DFT results

## Sr2SeBr2, S substituting for Br in a sheet, 1 in 14
HSE06 results
remark: doubtful
electron affinity: 5.74 eV

## orthorhombic SrSnO3 (001) surface (Pnma, #62), 8.6 Å film
r2SCAN results
surface energy: 1.41 J/m²

## AgAlSe2O8 (C2/m, #12), S(Se), 1 in 8
r²SCAN+D3(BJ) results
remark: doubtful: the cell isn't fully relaxed
substitution energy: -3.32 eV

## V3Mn (Fm-3m, #225)
r2SCAN results
theoretical band gap: 0.00 eV

## PbSn3Se4 (Cmmm, #65), Pb(Sn)⁰ (site 1 of 2), 32-atom cell, from the pure elements
PBEsol results
formation energy: -0.15 eV

## YTi2Co3 (110) surface (P4/mmm, #123), 8.4 Å film
BEEF-vdW results
remark: doubtful: it includes the strain energy of another functional's geometry
surface energy: 1.51 J/m²

## La2PdZnAs2O2 (P-4m2, #115), S(As), 1 in 8
rVV10+U results
density of states within about 0.4 eV of the Fermi level: 0.315 states/eV per atom

## MgPb6S7 (C2/m, #12)
LAK results
hole mass (harmonic mean over directions): 0.314 m_e